First-principles data

GaIn5As3PSb2 in P1 by DFT (LDA) -> mixing energy relative to In5GaP4Sb2 and In5GaAs4Sb2 in the C222 structure 1.059 meV atom⁻¹
GaIn5As2P2Sb2 in C2 by DFT (LDA) -> mixing energy relative to In5GaP4Sb2 and In5GaAs4Sb2 in the C222 structure 0.196 meV atom⁻¹